| formula | space group | system | functional | remark | core-level P 2p binding-energy shift (relative to P on Ge's site at charge +1) [eV] | initial-state part of the P 2p shift (relative to P on Ge's site at charge +1) [eV] | final-state (screening) part of the P 2p shift (relative to P on Ge's site at charge +1) [eV] |
|---|---|---|---|---|---|---|---|
| diamond-cubic Ge | Fd-3m | Bi on Ge's site next to P on Ge's site, at the measured lattice, charge 0, atom: P with 3 Ge at 2.36 Å, part of the defect | r2SCAN ΔSCF | such values missed their lab check, which had only other elements; one k-point can split like atoms by about 0.3 eV | -1.37 | -1.29 | -0.08 |